Formula  Case  Method  Remark  Result
Al2SiO5 glass  reaction Si-O + HF → Si-F + H-O of one molecule with one Si-O bond, for the bond with the lowest-energy transition state found  r2SCAN on r2SCAN+rVV10 geometries  barely checked against measurements; a learned potential made the glass; probably about 0.2 eV too low, to judge by coupled cluster on molecules; the search is unsure in glasses with a metal; the molecule may have easier ways to react; the attacked bond doesn't fully break  activation energy relative to the molecule's lowest-energy state next to the bond 0.10 eV
OH-terminated α-cristobalite SiO2(101), 4.9 single SiOH/nm²  reaction O-SiMe2(NMe2)* → O-SiHMe2* + MeN=CH2 (β-hydride elimination; following O-H* + SiMe2(NMe2)2 → O-SiMe2(NMe2)* + HNMe2; the grafted Si is bonded to one O of the surface), 1.63 nm² surface cell  HSE06-D3(BJ)//r2SCAN+rVV10  not checked against measurements  forward activation energy 3.69 eV; reverse activation barrier measured from the adsorbed final state 1.56 eV
otherwise clean Si(001)-(2×1) surface  reaction Br* + H* → HBr(g) (recombinative desorption) at neighbouring atoms of two dimers in one row (Si-Br and Ge-H), 2.36 nm² surface cell  RPBE//r2SCAN+rVV10  r2SCAN+rVV10 missed its lab check on barriers; a state with two lone dangling bonds may have a lower, spin-polarized form; no saddle was found  forward activation energy 1.55 eV
F-terminated wurtzite ZnO(10-10) with 11.9 F/nm²  ligand transfer F* + AlCl(CH3)2 → CH3* + AlFCl(CH3), which hands CH3 to a top Zn atom (originally bonded to 4 F and 1 O), 1.34 nm² surface cell  r2SCAN+rVV10  this method missed its lab check on barriers; a higher saddle may lie on the way; a lower path may exist; the surface is metastable, as it has a lower form  intrinsic activation energy (relative to the adsorbed reactant) 1.10 eV; ETS relative to the separated reactants -0.94 eV; reverse reaction barrier with the products still adsorbed 1.45 eV; overall barrier including desorption (largest rise from any state to a later one) 2.01 eV
beta-Si3N4 (0001) with 6.0 OH and 6.0 NH groups per nm²  reaction N-H* + Hf(OtBu)4 → N-Hf(OtBu)3* + tBuOH (Hf(OtBu)4 = tetrakis(tert-butoxo)hafnium), 1.50 nm² supercell  optB88-vdW//r2SCAN+rVV10  r2SCAN+rVV10 missed its lab check on barriers; a higher saddle may lie on the way; the slab has a lower form  Ea from the adsorbed state 1.68 eV; apparent activation energy relative to the separated reactants 0.34 eV
bare TiN(100) surface  reaction AlMe3 → C3H8Al* + H* (by C-H scission, on the surface's metal atoms; AlMe3 = trimethylaluminium), 1.16 nm² supercell  optB88-vdW//r2SCAN+rVV10  r2SCAN+rVV10 missed its lab check on barriers  Ea from the adsorbed state 1.89 eV; apparent activation energy relative to the separated reactants -0.01 eV
AlN(10-10) surface with every top-layer Al capped by one NH2 and every top-layer N capped by one H  reaction N-AlMe(OiPr)* + H → N-AlMe* + iPrOH (ligand's removal by a hydrogen atom; following N-H* + AlMe2(OiPr) → N-AlMe(OiPr)* + CH4; the grafted Al is bonded to one N and one NH2 of the surface), 0.93 nm² surface cell  HSE06-D3(BJ)//r2SCAN+rVV10  not checked against measurements  activation barrier from the adsorbed state 0.68 eV; TS energy vs. separated reactants 0.54 eV; reverse activation barrier measured from the adsorbed final state 0.05 eV; overall energy barrier including desorption (largest rise from any state to a later one) 0.82 eV
amorphous HfO2 film surface with an areal OH density of 6.7/nm²  reaction O-H* + SiMe2(tBu)(NMe2) → O-SiMe2(tBu)* + HNMe2 (SiMe2(tBu)(NMe2) = (tert-butyl)(dimethylamino)dimethylsilane), 1.19 nm² supercell  ωB97M-V//r2SCAN+rVV10  r2SCAN+rVV10 missed its lab check on barriers; one patch of a glass that a learned potential made  Ea from the adsorbed state 1.30 eV; apparent activation energy relative to the separated reactants 0.07 eV